[DFT-PBEsol] wurtzite beryllium selenide [P6_3mc], biaxially strained by -1.5% in the (0001) plane: cell length a = 3.565 Å, unit-cell edge length c = 6.003 Å, mass density = 4.423 g/cm^3, ⟨d_NN⟩ = 2.199 Å, minimum first-shell coordination distance d_min of Be = 2.199 Å, longest Be bond length in the first coordination shell = 2.228 Å; vs expt.: unstrained BeSe (sphalerite, F-43m): density = 4.315 g/cm³
[DFT-r2SCAN] cubic potassium chlorostannate [Fm-3m]: cell length a = 9.998 Å, mass density = 2.723 g/cm^3, ⟨d_NN⟩ = 2.684 Å, minimum first-shell coordination distance d_min of Sn = 2.441 Å, longest Sn bond length in the first coordination shell = 2.441 Å; vs expt.: a = 10 Å (cubic), density = 2.7 g/cm³ (specific gravity)
[DFT-PBEsol] ordered Ge0.25Si0.75O2 [C2]: cell length a = 7.080 Å, lattice parameter b = 7.071 Å, unit-cell edge length c = 6.972 Å, mass density = 2.711 g/cm^3, ⟨d_NN⟩ = 1.644 Å, angle β between the conventional lattice vectors a and c = 90.28 degrees
[DFT-PBEsol] ordered Hg0.25Cd0.75S [Pm], at a pressure of 4.5 GPa: cell length a = 6.610 Å, lattice parameter b = 4.055 Å, unit-cell edge length c = 7.008 Å, mass density = 5.888 g/cm^3, ⟨d_NN⟩ = 2.476 Å, ⟨d⟩ from the Cd site to its 4 NNs = 2.475 Å
[DFT-r2SCAN] Ag4ScKO4 [I-4m2], at a pressure of 20 GPa: cell length a = 5.012 Å, unit-cell edge length c = 10.25 Å, mass density = 7.473 g/cm^3, ⟨d_NN⟩ = 2.063 Å, minimum first-shell coordination distance d_min of Ag = 2.064 Å, longest Ag bond length in the first coordination shell = 2.129 Å
[PBE+D3(BJ)] AlAuCl4 [C2/m]: cell length a = 11.61 Å, lattice parameter b = 3.455 Å, unit-cell edge length c = 7.053 Å, mass density = 4.395 g/cm^3, ⟨d_NN⟩ = 2.397 Å, angle β between the conventional lattice vectors a and c = 102.3 degrees
[PBE+D3(BJ)] As2Sb2SeTe5 [Pm]: cell length a = 7.124 Å, lattice parameter b = 4.124 Å, unit-cell edge length c = 9.894 Å, mass density = 6.525 g/cm^3, ⟨d_NN⟩ = 2.856 Å, angle β between the conventional lattice vectors a and c = 103.6 degrees
[DFT-PBEsol] Zr2SrBaO6 [Fm-3m], at a pressure of 4 GPa: cell length a = 8.253 Å, mass density = 5.947 g/cm^3, ⟨d_NN⟩ = 2.234 Å, minimum first-shell coordination distance d_min of Sr = 2.918 Å, longest Sr bond length in the first coordination shell = 2.918 Å, relative volume change = -2.288 %